Computed values

## metal-ferroelectric-metal stack of (001)-oriented P4mm PbZr0.5Ti0.5O3 and V(001) electrodes at zero bias, 17 cation planes thick, ending in (Zr,Ti)O2, ordered alloy, bcc V strained to fit the film, abrupt single-domain model, planes counted from the interface that the polarization points away from
r²SCAN+rVV10 results
remark: not checked against measurements; the electrode is strained by up to 5.3%
layer-projected DOS at the Fermi energy, cation layer 13: 0.22 per eV per cation
layer-projected DOS at the Fermi energy, cation layer 14: 0.013 per eV per cation
layer-projected DOS at the Fermi energy, cation layer 15: 0.38 per eV per cation
layer-projected DOS at the Fermi energy, cation layer 16: 0.017 per eV per cation
layer-projected DOS at the Fermi energy, cation layer 17: 0.34 per eV per cation